Simulation summary

r2SCAN+rVV10 gives La₆Sb₃As₂Se (C2/m, no. 12) an antimony 5p band centre (filled states only, Fermi level at zero) of -2.05 eV, an As 4s electron count per atom (filled states) of 1.5, an arsenic 4s band centre (filled states only, Fermi level at zero) of -10.34 eV, an As 4p electron count per atom (filled states) of 3.8, an arsenic 4p band centre (filled states only, Fermi level at zero) of -2.36 eV and a Se 4p electron count per atom (filled states) of 4.6. r²SCAN predicts that TiCuSi₂ (titanium copper silicide) (I4/mmm, no. 139) has an interband imaginary permittivity ε″ at 3 eV of 19 and an interband imaginary permittivity ε″ at 5 eV of 12. r2SCAN+U predicts that Sr₂LaNpO₆ (strontium lanthanum neptunium oxide) (P2₁/c, no. 14) has a ⟨q_Bader⟩(Sr) of 1.61 e, a ⟨q_Bader⟩(La) of 2.11 e, a ⟨q_Bader⟩(Np) of 2.65 e and a ⟨q_Bader⟩(O) of -1.33 e. r²SCAN predicts that TmPdAs (thulium palladium arsenide) (Pnma, no. 62) has an interband imaginary permittivity ε″ at 0.5 eV of 6.8, an interband imaginary permittivity ε″ at 0.75 eV of 5.1, an interband imaginary permittivity ε″ at 1 eV of 12, an interband imaginary permittivity ε″ at 1.25 eV of 12, an interband imaginary permittivity ε″ at 1.5 eV of 12 and an interband imaginary permittivity ε″ at 2 eV of 18.